First-principles data

Q: What does DD-RSH-CAM give for a vanadium-for-In substitution in cubic InAl₃As₄ (P-43m, No. 215) (ordered alloy) (remark: this method missed its lab check on levels)?
A: The luminescence band width at room temperature for capture of a hole by the defect with charge -1 is 0.27 eV.

Task: estimate the HSE06//r²SCAN+rVV10 result for the removal of one surface atom as NH3(g) on GaN(10-10) terminated by one OH per top Ga and one H per top N, loaded with 2.0 HCl/nm² (cell area 0.99 nm²) (remark: not checked against measurements; an upper bound).
Answer: removal energy at the easiest site found, with any ligands taken from the surface 0.17 eV

Q: What does DFT-PBEsol give for the polar o-phase of Hf₀.₅Zr₀.₅O₂ (Pca2₁) (Hf₁₆Zr₁₆O₆₄ SQS (one configuration), (101) film strained biaxially by -1%, collective polarization reversal, o-t-o path) (remark: the same calculation in r2SCAN+rVV10 missed its lab check; real films switch at far lower fields)?
A: The forward-switching intrinsic E_c, from the steepest gradient of the energy–polarization path is 14.3 MV/cm and the intrinsic E_c from the steepest slope of the path (backward) is 14.4 MV/cm.

Task: estimate the r²SCAN+rVV10//rev-vdW-DF2 result for SiH2I2 adsorbed on Si-terminated C54-TiSi2(111) precovered with 10.3 CH3 per nm² (1.36 nm² cell) (remark: the same calculation in rev-vdW-DF2 missed its lab check on clean surfaces; the surface itself rearranges; the layer rearranges into a lower form than its reference; the layer has a lower arrangement that the search missed; may include a further rebuilding of the surface).
Answer: adsorption energy E_ads (negative = bound) -0.46 eV

Task: estimate the DFT-r2SCAN result for the complex formed by an Al-for-Ti substitution and a Mg-for-Ti substitution in rutile TiO₂ (net charge -3 e).
Answer: ⟨q_Bader⟩ over 2 Ti atoms at 4.4 Å from the defect centre 2.33 e

Task: estimate the PBEsol at r²SCAN's lattice result for the complex formed by a P-for-Te substitution and a vacant Te site in ZnTe (charge +1, Cs symmetry, local vibrational mode: the highest of 4, mainly a stretch of Zn-P).
Answer: harmonic vibrational frequency (64-site supercell, single k-point) 370 1/cm

Q: What does LC-ωPBE-D3(BJ)/SMD//B3LYP-D4 give for the aqueous cleavage of the Si-O bond of Si(OH)3-OAs(OH)2 (a cluster model of arsenic-doped oxide) by two HF (3 additional explicit water molecules, 1 M preassociated etchant, associative pathway) (remark: this method missed its lab check)?
A: The Gibbs free energy of the product complex relative to the separated reactants at 25 °C is 4.3 kJ mol⁻¹.

Q: What does rev-vdW-DF2 give for the elementary step CH₃N(CH₂)CH₃* + * → CH₃N(CH₂)CH₂* + H* on NiAl(100) with Al termination (remark: not checked against measurements)?
A: The reaction energy with each species adsorbed separately is -0.65 eV.

Task: estimate the RPBE on r²SCAN geometries result for Nb migration by the vacancy mechanism in Ru2Al3 (I4/mmm) (on Al's site, paired with a vacancy of Al, rich limits set by the pure elements or spontaneous vacancies, ignoring other compounds) (remark: the same calculation in r2SCAN missed its lab check; a lower, disordered structure isn't counted; an upper bound; diffusion in real samples may be far faster).
Answer: diffusion activation energy at the equilibrium vacancy concentration under Ru-rich conditions 2.79 eV and diffusion activation energy at the equilibrium vacancy concentration under Al-rich conditions 3.91 eV

Task: estimate the HSEsol result for Zn on Sn's site next to a vacancy of O in rutile SnO2 (P42/mnm) (in its lowest form at each charge) (remark: not checked against measurements).
Answer: relaxation volume for q = +2, E_F at the VBM 1.8 Å³, relaxation volume for q = +2, E_F at the CBM 18.9 Å³, biaxial strain coefficient of the formation energy ((001) plane, tensile strain positive) in charge state +2, Fermi energy at the valence-band maximum 55 meV/%, dE_f/dε for uniaxial stress ∥ [100] (ε > 0 in tension, q = +2, E_F = E_VBM, min. over orientations) -21 meV/% and strain coefficient of the formation energy (tension positive) for uniaxial loading along [100] with free lateral relaxation, most positive over orientations, charge +2, Fermi level at E_V 43 meV/%

Q: What does DFT-r2SCAN give for an added Ni atom in a-MgSiO₃ (for q = +2, averaged over cells with only the lowest-energy site of each counted) (remark: this method missed its lab check; a learned potential made the glass)?
A: The d_min(Ni–X), X = any neighbouring atom is 1.97 Å.

Task: estimate the ωB97X-D3(BJ) result for an intermediate of the gas-phase ligand exchange Co(Me-amd)2 + SiH2Cl2 → Co(Me-amd)Cl + SiH2ClN(C(CH3)(NCH3))(CH3) (quartet, with both the old and the new bonds; Me-amd: N,N'-dimethylacetamidinate).
Answer: total spin population on the atoms of the first reactant 2.90

Task: estimate the ωB97M-V/SMD//B3LYP-D4 result for the aqueous cleavage of the Ti-O bond of Ti(OH)F2-OTi(OH)3 (a cluster model of TiO2) by HCl (3 further explicit waters, etchant at 1 mol/L, its parts already together, a path on which the metal first binds the new group) (remark: this method missed its lab check; includes the metal's uptake of water; the metal may hold too few waters; forms with a further bridge, which can be much lower, were left out).
Answer: G_rel of the reactant complex (RC) at 25 °C, with the infinitely separated reactants set to zero -43.7 kJ mol⁻¹, free energy at 25 °C of the intermediate with the bond unbroken and a new non-aqua ligand on the metal centre, relative to the isolated reactants -29.8 kJ mol⁻¹, G_rel(TS2) at 25 °C (Ti–O bond rupture, isolated reactants = 0) -5.8 kJ mol⁻¹ and Gibbs free energy of the product complex relative to the separated reactants at 25 °C -28.2 kJ mol⁻¹

Task: estimate the rev-vdW-DF2 result for Hf(NH₃)F₄* → Hf(NH₃)F₃* + F* on Hf/N-terminated HfN(100) (remark: this method puts whole depositions too far uphill).
Answer: reaction energy with each species adsorbed separately 0.64 eV

Q: What does DFT-r2SCAN give for an O atom (bonded to 2 In and 1 Zn; 3.36 Å from the defect) at an O vacancy (charge 0; the missing O was bonded to 2 In and 2 Zn; nearest metals In at 1.6 Å, Zn at 1.8 Å, In at 2.3 Å, Zn at 2.5 Å and Zn at 3.4 Å) in amorphous In-Ga-Zn oxide (In:Ga:Zn = 2:1:3) (remark: such values missed their lab check; a learned potential made the glass)?
A: The ¹⁷O quadrupole coupling C_Q (eQV_zz/h) is 4.97 MHz and the asymmetry parameter η of the electric field gradient tensor is 0.56.

Task: estimate the ωB97M-V/SMD//B3LYP-D4 result for the water-mediated, AcOH-assisted scission of the Si–N bond in Si(NHSiH₃)₂F–NHSiH₃ (silicon nitride cluster model) in aqueous solution (3 added explicit waters, c(etchant) = 1 mol/L, along the associative path) (remark: this method missed its lab check).
Answer: E_el(reactant complex) − E_el(separated reactants) -34.9 kJ mol⁻¹, relative electronic energy of TS1 (Si–O bond forming, separated reactants = 0) -20.1 kJ mol⁻¹, first-intermediate (adduct) electronic energy relative to the free reactants -40.7 kJ mol⁻¹, ΔE_elec of the H-transfer transition state TS2 vs. separated reactants -20.2 kJ mol⁻¹, ΔE_elec of INT2 (adduct) vs. separated reactants -40.5 kJ mol⁻¹ and electronic energy change from the separated reactants to transition state 3 (hydrogen transfer) -39.8 kJ mol⁻¹